Relaxed structures from a DFT study of the Pd3Si-terminated Fe2P-type Pd2Si(0001) / 7 atomic planes of Ta-terminated rock-salt TaN(111) / Pd3Si-terminated Fe2P-type Pd2Si(0001) junction

They can include metastable forms and reference structures, such as a clean host or a free molecule. Learned potentials proposed many of the starting structures, and made any amorphous part.

The stack (N12Pd42Si20Ta16), relaxed in r2SCAN under constraints:
90
Lattice="6.387 0 0 -3.1935 5.5313 0 0 0 47" pbc="T T F"
Pd 4.454 0.34 6.5
Pd 1.261 1.504 6.5
Si 0 3.688 6.5
Pd 3.866 3.688 6.5
Si 0 0 8.289
Si 3.194 1.844 8.289
Pd -0.841 2.231 8.289
Pd 1.682 3.688 8.289
Pd -0.841 5.144 8.289
Pd 4.454 0.34 10.077
Pd 1.261 1.504 10.077
Si 0 3.688 10.077
Pd 3.866 3.688 10.077
Si 3.194 1.842 11.743
Pd -0.783 2.197 11.864
Pd 1.684 3.758 11.862
Pd -0.899 5.107 11.867
Si 0.002 0.001 12.286
Pd 4.262 0.418 13.622
Pd 1.43 1.631 13.607
Pd 3.892 3.476 13.618
Si 0.003 3.687 13.728
Si 3.193 1.838 15.318
Pd -0.683 2.057 15.449
Pd 1.762 3.886 15.457
Pd -1.091 5.121 15.456
Si 3.198 5.511 16.927
Pd 4.11 0.477 17.233
Si -0.037 3.702 17.224
Pd 1.554 1.743 17.3
Pd 3.914 3.281 17.259
Ta 1.728 4.33 19.205
Ta -0.24 1.752 19.256
Ta -1.599 4.68 19.369
Ta 3.178 1.782 19.481
N 0.151 5.398 20.4
N 6.205 0.043 20.51
N 1.377 2.693 20.542
N -1.543 2.769 20.575
Ta 1.557 0.836 21.6
Ta 3.151 3.668 21.56
Ta -0.048 3.845 21.822
Ta 4.594 0.889 21.877
N -0.036 1.809 22.924
N 2.961 1.947 23.019
N 1.684 4.482 22.973
N -1.811 4.615 23.019
Ta 3.191 0.006 24.061
Ta 4.7 2.704 24.237
Ta 6.19 0.047 24.342
Ta 1.393 2.738 24.373
N 1.527 0.747 25.39
N -0.114 3.847 25.449
N 4.419 1.012 25.521
N 3.07 3.655 25.474
Ta -0.171 1.879 26.489
Ta 2.722 1.876 26.745
Ta -1.725 4.422 26.689
Ta 1.526 4.806 26.655
Si 3.054 0.029 28.739
Pd 0.582 0.424 28.684
Pd 4.602 1.999 28.702
Pd 0.752 3.245 28.708
Si 3.036 3.729 29.053
Pd 2.344 1.675 30.503
Pd -1.218 4.16 30.511
Pd 1.628 5.365 30.505
Si -0.154 1.89 30.646
Si 3.045 0.047 32.234
Pd 4.468 2.105 32.343
Pd 0.922 3.314 32.341
Pd 0.548 0.252 32.35
Si 3.042 3.735 33.698
Pd 2.261 1.537 34.097
Pd -1.048 4.154 34.095
Pd 1.529 5.511 34.096
Si -0.15 1.889 34.215
Pd 0.521 0.046 35.884
Si 3.043 0.046 35.884
Pd 4.304 2.229 35.884
Pd 1.11 3.393 35.884
Pd 4.724 0.046 37.672
Pd 2.202 1.502 37.672
Si -0.151 1.889 37.672
Si 3.043 3.733 37.672
Pd -0.991 4.121 37.672
Pd 0.521 0.046 39.461
Si 3.043 0.046 39.461
Pd 4.304 2.229 39.461
Pd 1.11 3.393 39.461

The stack (N12Pd42Si20Ta16), relaxed in r2SCAN under constraints:
90
Lattice="6.387 0 0 -3.1935 5.5313 0 0 0 47" pbc="T T F"
Pd 4.454 0.34 6.5
Pd 1.261 1.504 6.5
Si 0 3.688 6.5
Pd 3.866 3.688 6.5
Si 0 0 8.289
Si 3.194 1.844 8.289
Pd -0.841 2.231 8.289
Pd 1.682 3.688 8.289
Pd -0.841 5.144 8.289
Pd 4.454 0.34 10.077
Pd 1.261 1.504 10.077
Si 0 3.688 10.077
Pd 3.866 3.688 10.077
Si 0.002 0 11.744
Pd -0.897 2.266 11.868
Pd 1.683 3.619 11.86
Pd -0.784 5.175 11.867
Si 3.195 1.841 12.263
Pd 4.624 0.211 13.608
Pd 1.075 1.426 13.62
Pd 3.892 3.889 13.617
Si 0.004 3.683 13.73
Si 0.005 0.003 15.316
Pd -0.682 5.316 15.448
Pd -1.087 2.251 15.456
Pd 1.762 3.485 15.46
Si 3.204 1.86 16.942
Pd 0.917 1.366 17.236
Si -0.036 3.671 17.23
Pd 4.754 0.093 17.293
Pd 3.92 4.089 17.258
Ta 2.967 0.09 19.247
Ta 1.727 3.017 19.215
Ta 4.791 2.689 19.375
Ta -0.012 0.067 19.491
N 0.156 1.954 20.443
N 3.001 1.793 20.524
N 1.39 4.661 20.544
N -1.513 4.586 20.555
Ta 4.739 0.996 21.606
Ta 3.16 3.705 21.564
Ta -0.043 3.513 21.844
Ta 1.455 0.871 21.901
N 3.226 0.003 22.954
N 4.564 2.742 23.016
N 1.712 2.831 22.959
N 2.884 5.446 23.012
Ta -0.052 1.874 24.069
Ta -1.748 4.763 24.127
Ta 3.051 1.749 24.364
Ta 1.437 4.572 24.406
N 4.788 0.953 25.447
N 3.207 3.615 25.427
N -0.277 3.69 25.416
N 1.247 0.791 25.528
Ta 1.415 2.678 26.48
Ta 3 0.056 26.595
Ta 4.824 2.655 26.724
Ta 2.87 5.259 26.756
Pd 0.486 1.378 28.735
Pd 3.036 2.651 28.677
Pd 0.676 4.186 28.713
Si -1.755 4.604 28.742
Si 4.586 0.884 29.029
Pd 2.49 0.493 30.515
Pd -1.109 2.958 30.523
Pd 2.834 4.79 30.512
Si 1.398 2.741 30.653
Si -1.795 4.593 32.242
Pd 0.33 1.319 32.351
Pd 3.164 2.535 32.363
Pd 0.704 4.385 32.354
Si 4.595 0.903 33.694
Pd 2.301 0.479 34.104
Pd -1.008 3.1 34.105
Pd 2.913 4.658 34.111
Si 1.401 2.745 34.23
Pd 0.142 1.242 35.895
Pd 3.335 2.406 35.895
Si -1.791 4.589 35.895
Pd 0.73 4.589 35.895
Pd 2.243 0.514 37.683
Si 4.596 0.902 37.683
Si 1.402 2.746 37.683
Pd -0.95 3.133 37.683
Pd 2.914 4.589 37.683
Pd 0.142 1.242 39.472
Pd 3.335 2.406 39.472
Si -1.791 4.589 39.472
Pd 0.73 4.589 39.472

The stack (N12Pd42Si20Ta16), relaxed in r2SCAN under constraints:
90
Lattice="6.387 0 0 -3.1935 5.5313 0 0 0 47" pbc="T T F"
Pd 4.454 0.34 6.5
Pd 1.261 1.504 6.5
Si 0 3.688 6.5
Pd 3.866 3.688 6.5
Si 0 0 8.289
Si 3.194 1.844 8.289
Pd -0.841 2.231 8.289
Pd 1.682 3.688 8.289
Pd -0.841 5.144 8.289
Pd 4.454 0.34 10.077
Pd 1.261 1.504 10.077
Si 0 3.688 10.077
Pd 3.866 3.688 10.077
Si 0.001 0.001 11.863
Si 3.19 1.847 11.87
Pd -0.845 2.233 11.874
Pd 1.676 3.688 11.87
Pd -0.836 5.146 11.87
Pd 3.85 3.71 13.648
Pd 4.468 0.337 13.669
Pd 1.249 1.498 13.658
Si 0.001 3.691 13.663
Si 6.374 0.015 15.283
Pd -0.798 5.151 15.449
Pd -0.889 2.288 15.451
Pd 1.68 3.632 15.473
Si 3.188 1.835 15.605
Pd 4.585 0.303 17.223
Pd 1.08 1.344 17.227
Si 0.021 3.651 17.318
Pd 3.857 3.932 17.274
Ta 4.678 2.577 19.319
Ta -0.34 5.485 19.251
Ta 1.504 2.771 19.442
Ta 3.1 5.462 19.402
N 1.353 4.663 20.38
N 3.204 1.707 20.547
N -1.648 4.396 20.549
N -0.228 1.743 20.559
Ta 1.477 0.882 21.583
Ta 0.041 3.57 21.728
Ta 3.041 3.645 21.652
Ta 4.675 0.627 21.877
N 4.694 2.671 22.944
N -3.108 5.408 23.004
N -0.278 5.389 22.987
N 1.524 2.571 23.054
Ta 1.494 4.626 24.118
Ta -0.157 1.643 24.346
Ta 3.224 1.665 24.262
Ta -1.676 4.432 24.41
N 0.096 3.459 25.421
N 2.992 3.603 25.398
N 1.563 0.823 25.49
N 4.553 0.597 25.6
Ta 4.671 2.551 26.503
Ta 3.082 5.453 26.63
Ta 1.758 2.524 26.741
Ta -0.24 5.075 26.752
Pd 3.734 1.24 28.74
Pd -0.096 2.493 28.671
Pd 3.926 4.046 28.725
Si 1.484 4.46 28.758
Si 1.46 0.743 29.071
Pd 5.731 0.346 30.525
Pd 2.14 2.81 30.524
Pd -0.307 4.637 30.519
Si 4.654 2.59 30.662
Si 1.455 4.443 32.25
Pd 3.574 1.169 32.355
Pd 0.032 2.383 32.37
Pd -2.436 4.234 32.359
Si 1.456 0.753 33.713
Pd 5.547 0.331 34.11
Pd 2.241 2.952 34.113
Pd -0.226 4.508 34.116
Si 4.648 2.596 34.231
Pd 3.388 1.093 35.901
Pd 0.195 2.257 35.901
Pd -2.41 4.44 35.901
Si 1.455 4.44 35.901
Pd 5.49 0.365 37.69
Si 1.455 0.753 37.69
Si 4.649 2.597 37.69
Pd 2.296 2.984 37.69
Pd -0.226 4.44 37.69
Pd 3.388 1.093 39.478
Pd 0.195 2.257 39.478
Pd -2.41 4.44 39.478
Si 1.455 4.44 39.478

The stack (N12Pd42Si20Ta16), relaxed in r2SCAN under constraints:
90
Lattice="6.387 0 0 -3.1935 5.5313 0 0 0 47" pbc="T T F"
Pd 4.454 0.34 6.5
Pd 1.261 1.504 6.5
Si 0 3.688 6.5
Pd 3.866 3.688 6.5
Si 0 0 8.289
Si 3.194 1.844 8.289
Pd -0.841 2.231 8.289
Pd 1.682 3.688 8.289
Pd -0.841 5.144 8.289
Pd 4.454 0.34 10.077
Pd 1.261 1.504 10.077
Si 0 3.688 10.077
Pd 3.866 3.688 10.077
Si 0.001 0 11.723
Pd -0.911 2.268 11.866
Pd 1.687 3.609 11.866
Pd -0.774 5.188 11.863
Si 3.194 1.844 12.378
Pd 4.636 0.194 13.611
Pd 1.049 1.421 13.612
Pd 3.904 3.918 13.613
Si 0.001 3.689 13.745
Si -3.189 5.529 15.332
Pd -1.097 2.252 15.432
Pd -0.68 5.37 15.441
Pd 1.8 3.453 15.454
Si 3.163 1.852 17.099
Si 0.01 3.668 17.161
Pd 3.976 4.081 17.25
Pd 4.742 0.07 17.275
Pd 0.854 1.367 17.263
Ta 4.887 2.51 19.241
Ta -0.222 5.438 19.263
Ta 1.586 2.818 19.393
Ta 3.168 5.456 19.501
N 3.34 3.571 20.471
N 1.657 0.928 20.578
N 4.561 0.856 20.565
N -0.201 3.726 20.563
Ta -0.061 1.805 21.59
Ta 1.534 4.523 21.623
Ta 3.127 1.998 21.867
Ta -1.753 4.649 21.927
N 6.057 0.073 23.033
N -1.502 2.688 22.981
N 1.35 2.78 23.036
N 0.016 5.513 22.978
Ta 1.425 0.761 24.15
Ta 3.123 3.646 24.092
Ta 4.612 0.95 24.429
Ta -0.16 3.769 24.388
N 2.895 1.831 25.44
N -0.005 1.905 25.452
N 1.576 4.566 25.468
N -1.967 4.728 25.552
Ta 4.589 2.839 26.504
Ta -0.21 5.463 26.614
Ta 1.611 2.866 26.748
Ta 6.044 0.261 26.779
Pd 3.846 1.331 28.733
Pd -0.181 2.865 28.703
Si 1.415 0.909 28.764
Pd 3.654 4.136 28.759
Si 1.369 4.633 29.054
Pd -0.387 0.721 30.536
Pd 2.059 2.551 30.544
Pd -0.727 5.023 30.537
Si 4.569 2.771 30.675
Si 1.374 0.925 32.264
Pd 3.873 1.136 32.376
Pd -0.053 2.981 32.384
Pd 3.501 4.194 32.373
Si 1.375 4.611 33.71
Pd -0.307 0.855 34.132
Pd 2.159 2.415 34.129
Pd -0.918 5.036 34.125
Si 4.57 2.77 34.25
Si 1.378 0.926 35.915
Pd 3.899 0.926 35.915
Pd 0.117 3.11 35.915
Pd 3.311 4.274 35.915
Pd -0.304 0.926 37.704
Pd 2.219 2.382 37.704
Si 4.571 2.77 37.704
Si 1.378 4.614 37.704
Pd -0.975 5.001 37.704
Si 1.378 0.926 39.492
Pd 3.899 0.926 39.492
Pd 0.117 3.11 39.492
Pd 3.311 4.274 39.492

The stack (N12Pd42Si20Ta16), relaxed in r2SCAN under constraints:
90
Lattice="6.387 0 0 -3.1935 5.5313 0 0 0 47" pbc="T T F"
Si 0.022 0.015 6.5
Pd 3.887 0.015 6.5
Pd 1.282 2.198 6.5
Pd -1.911 3.362 6.5
Pd 1.703 0.015 8.289
Pd -0.819 1.471 8.289
Si 3.215 1.858 8.289
Si 0.022 3.702 8.289
Pd 2.374 4.09 8.289
Si 0.022 0.015 10.077
Pd 3.887 0.015 10.077
Pd 1.282 2.198 10.077
Pd -1.911 3.362 10.077
Si 3.215 1.858 11.721
Pd -0.752 1.517 11.867
Pd 2.302 4.126 11.862
Pd -1.487 5.467 11.865
Si 0.021 3.704 12.39
Pd 3.924 0.244 13.61
Pd 1.463 2.053 13.612
Pd 4.255 3.279 13.614
Si 0.02 0.012 13.744
Si 3.22 1.861 15.333
Pd 2.101 4.114 15.44
Pd -1.378 5.311 15.432
Pd -0.671 1.691 15.455
Si 0.033 3.668 17.099
Si 0.038 0.029 17.16
Pd 4.082 3.257 17.249
Pd 3.979 0.395 17.275
Pd 1.608 1.91 17.265
Ta -1.396 4.827 19.243
Ta 1.82 4.469 19.257
Ta -0.012 1.817 19.395
Ta 3.299 1.87 19.501
N -1.539 2.958 20.473
N 1.587 2.824 20.575
N 3.29 5.345 20.561
N 0.201 5.373 20.565
Ta 1.692 0.897 21.591
Ta 4.928 0.916 21.623
Ta 3.259 3.537 21.924
Ta -0.07 3.56 21.87
N 3.326 1.528 23.035
N 0.14 1.622 23.038
N 1.634 4.642 22.978
N -1.553 4.736 22.98
Ta -1.486 2.728 24.092
Ta 1.843 2.704 24.146
Ta 3.232 5.348 24.392
Ta 0.081 5.368 24.424
N 0.187 3.441 25.441
N 1.572 0.891 25.45
N 4.87 0.919 25.454
N 3.312 3.306 25.542
Ta -1.526 4.395 26.515
Ta 1.786 4.446 26.621
Ta 3.169 1.437 26.773
Ta -0.046 1.796 26.759
Pd 0.986 0.338 28.741
Pd 4.077 3.008 28.767
Pd 0.165 4.355 28.751
Si 4.928 0.704 28.856
Si 1.739 2.597 28.917
Pd 3.15 0.954 30.583
Pd -0.328 2.151 30.576
Pd 2.443 4.575 30.561
Si -1.448 4.404 30.683
Si 4.944 0.722 32.271
Pd 1.041 0.49 32.406
Pd 3.903 2.987 32.402
Pd 0.308 4.213 32.404
Si 1.75 2.562 33.625
Pd 2.523 4.749 34.148
Pd 3.258 0.799 34.151
Pd -0.531 2.14 34.153
Si -1.445 4.408 34.295
Pd 1.076 0.721 35.939
Si 4.942 0.721 35.939
Pd 3.681 2.904 35.939
Pd 0.487 4.068 35.939
Pd 3.26 0.721 37.727
Pd -0.605 2.177 37.727
Si 1.748 2.564 37.727
Si -1.445 4.408 37.727
Pd 2.589 4.796 37.727
Pd 1.076 0.721 39.516
Si 4.942 0.721 39.516
Pd 3.681 2.904 39.516
Pd 0.487 4.068 39.516

One of the parted halves (Pd21Si10), relaxed in r2SCAN with the first 13 atoms held:
31
Lattice="6.387 0 0 -3.1935 5.5313 0 0 0 47" pbc="T T F"
Pd 4.454 0.34 6.5
Pd 1.261 1.504 6.5
Si 0 3.688 6.5
Pd 3.866 3.688 6.5
Si 0 0 8.289
Si 3.194 1.844 8.289
Pd -0.841 2.231 8.289
Pd 1.682 3.688 8.289
Pd -0.841 5.144 8.289
Pd 4.454 0.34 10.077
Pd 1.261 1.504 10.077
Si 0 3.688 10.077
Pd 3.866 3.688 10.077
Si 3.192 1.844 11.813
Pd -0.797 2.205 11.866
Pd 1.682 3.738 11.865
Pd -0.884 5.118 11.865
Si 0.002 0.001 12.106
Pd 4.3 0.421 13.638
Pd 1.411 1.598 13.639
Pd 3.87 3.513 13.639
Si 0.001 3.686 13.676
Pd -0.762 2.14 15.437
Pd 1.72 3.8 15.438
Pd -0.959 5.118 15.436
Si 3.192 1.843 15.509
Si -3.194 5.531 16.107
Pd 4.248 0.355 17.176
Pd 1.376 1.673 17.176
Pd 3.956 3.502 17.177
Si 0.001 3.687 17.212

One of the parted halves (N12Pd21Si10Ta16), relaxed in r2SCAN with the first 13 atoms held:
59
Lattice="6.387 0 0 -3.1935 5.5313 0 0 0 47" pbc="T T F"
Pd 0.521 0.046 35.884
Si 3.043 0.046 35.884
Pd 4.304 2.229 35.884
Pd 1.11 3.393 35.884
Pd 4.724 0.046 37.672
Pd 2.202 1.502 37.672
Si -0.151 1.889 37.672
Si 3.043 3.733 37.672
Pd -0.991 4.121 37.672
Pd 0.521 0.046 39.461
Si 3.043 0.046 39.461
Pd 4.304 2.229 39.461
Pd 1.11 3.393 39.461
Ta 0.001 1.804 19.281
Ta 1.593 4.523 19.331
Ta 3.122 1.84 19.397
Ta -1.634 4.565 19.46
N 3.332 0.036 20.466
N 4.811 2.532 20.496
N 1.437 2.725 20.542
N 6.138 0.084 20.582
Ta 1.534 0.794 21.574
Ta -0.148 3.726 21.61
Ta 3.169 3.658 21.569
Ta 4.61 0.938 21.941
N -0.004 1.816 22.956
N 2.883 1.947 22.996
N 1.557 4.481 22.961
N -1.753 4.592 23.029
Ta 3.19 0.092 24.13
Ta 4.665 2.616 24.144
Ta 6.182 0.011 24.355
Ta 1.452 2.76 24.392
N 1.494 0.738 25.42
N -0.161 3.784 25.38
N 3.139 3.638 25.474
N 4.441 1.021 25.575
Ta -0.191 1.853 26.488
Ta 1.493 4.714 26.601
Ta -1.705 4.393 26.699
Ta 2.719 1.867 26.754
Si 3.075 0.022 28.738
Pd 0.589 0.416 28.657
Pd 4.602 1.999 28.723
Pd 0.746 3.232 28.704
Si 3.033 3.725 29.045
Pd 2.337 1.668 30.502
Pd -1.215 4.167 30.511
Pd 1.639 5.354 30.504
Si -0.151 1.885 30.645
Si 3.046 0.046 32.232
Pd 4.468 2.102 32.338
Pd 0.921 3.312 32.341
Pd 0.549 0.25 32.354
Si 3.043 3.734 33.699
Pd 2.262 1.537 34.098
Pd -1.047 4.152 34.095
Pd 1.528 5.511 34.095
Si -0.15 1.889 34.214

One of the parted halves (Pd21Si10), relaxed in r2SCAN with the first 13 atoms held:
31
Lattice="6.387 0 0 -3.1935 5.5313 0 0 0 47" pbc="T T F"
Pd 0.521 0.046 35.884
Si 3.043 0.046 35.884
Pd 4.304 2.229 35.884
Pd 1.11 3.393 35.884
Pd 4.724 0.046 37.672
Pd 2.202 1.502 37.672
Si -0.151 1.889 37.672
Si 3.043 3.733 37.672
Pd -0.991 4.121 37.672
Pd 0.521 0.046 39.461
Si 3.043 0.046 39.461
Pd 4.304 2.229 39.461
Pd 1.11 3.393 39.461
Si 3.043 0.046 28.747
Pd 0.613 0.238 28.781
Pd 4.426 2.054 28.781
Pd 0.901 3.376 28.78
Si 3.044 3.733 29.829
Pd 2.285 1.595 30.523
Si -0.148 1.888 30.457
Pd -1.112 4.143 30.521
Pd 1.572 5.459 30.522
Si 3.042 0.044 32.283
Pd 0.529 0.22 32.321
Pd 4.455 2.135 32.321
Pd 0.955 3.313 32.321
Si 3.042 3.734 33.86
Pd 2.246 1.527 34.095
Pd -1.034 4.143 34.096
Pd 1.53 5.528 34.096
Si -0.148 1.889 34.15

One of the parted halves (Pd21Si10), relaxed in r2SCAN with the first 13 atoms held:
31
Lattice="6.387 0 0 -3.1935 5.5313 0 0 0 47" pbc="T T F"
Pd 0.521 0.046 35.884
Si 3.043 0.046 35.884
Pd 4.304 2.229 35.884
Pd 1.11 3.393 35.884
Pd 4.724 0.046 37.672
Pd 2.202 1.502 37.672
Si -0.151 1.889 37.672
Si 3.043 3.733 37.672
Pd -0.991 4.121 37.672
Pd 0.521 0.046 39.461
Si 3.043 0.046 39.461
Pd 4.304 2.229 39.461
Pd 1.11 3.393 39.461
Si 3.043 0.046 28.749
Pd 4.097 2.245 28.786
Pd 1.224 3.563 28.785
Pd -2.583 5.393 28.785
Si -0.152 1.889 29.858
Pd 4.762 0.159 30.524
Pd 2.083 1.477 30.526
Si 3.041 3.733 30.452
Pd -0.914 4.031 30.525
Si 3.043 0.045 32.285
Pd 4.149 2.311 32.323
Pd 1.26 3.487 32.322
Pd -2.668 5.402 32.322
Si -0.149 1.89 33.856
Pd 4.725 0.096 34.097
Pd 2.159 1.476 34.096
Si 3.041 3.733 34.147
Pd -0.948 4.095 34.096

One of the parted halves (N12Pd21Si10Ta16), relaxed in r2SCAN with the first 13 atoms held:
59
Lattice="6.387 0 0 -3.1935 5.5313 0 0 0 47" pbc="T T F"
Pd 4.454 0.34 6.5
Pd 1.261 1.504 6.5
Si 0 3.688 6.5
Pd 3.866 3.688 6.5
Si 0 0 8.289
Si 3.194 1.844 8.289
Pd -0.841 2.231 8.289
Pd 1.682 3.688 8.289
Pd -0.841 5.144 8.289
Pd 4.454 0.34 10.077
Pd 1.261 1.504 10.077
Si 0 3.688 10.077
Pd 3.866 3.688 10.077
Si 3.192 1.843 11.747
Pd -0.785 2.199 11.865
Pd 1.683 3.758 11.863
Pd -0.899 5.109 11.867
Si 0 0.002 12.271
Pd 4.261 0.42 13.622
Pd 1.427 1.63 13.608
Pd 3.89 3.48 13.62
Si 0.001 3.689 13.728
Si 3.19 1.84 15.317
Pd -0.687 2.06 15.45
Pd 1.758 3.887 15.456
Pd -1.09 5.124 15.457
Si 3.192 5.517 16.915
Pd 4.107 0.482 17.237
Si -0.036 3.703 17.223
Pd 1.549 1.746 17.302
Pd 3.908 3.29 17.256
Ta 1.741 4.321 19.208
Ta -0.241 1.751 19.264
Ta -1.571 4.677 19.361
Ta 3.18 1.789 19.475
N 0.145 5.383 20.385
N 6.255 0.038 20.492
N 1.377 2.695 20.54
N -1.547 2.778 20.582
Ta 1.596 0.859 21.608
Ta 3.149 3.668 21.568
Ta 4.605 0.844 21.822
Ta -0.033 3.837 21.831
N -0.05 1.812 22.933
N 3.053 1.939 23.008
N 1.726 4.499 22.962
N -1.802 4.618 23.002
Ta -0.014 5.495 24.021
Ta 6.246 0.079 24.39
Ta 1.41 2.768 24.391
Ta 4.781 2.751 24.352
N 1.66 0.848 25.376
N 3.142 3.656 25.42
N 4.453 0.924 25.477
N -0.175 3.933 25.492
Ta -0.141 1.896 26.503
Ta 1.498 4.649 26.562
Ta 3.024 1.933 26.67
Ta -1.795 4.667 26.651
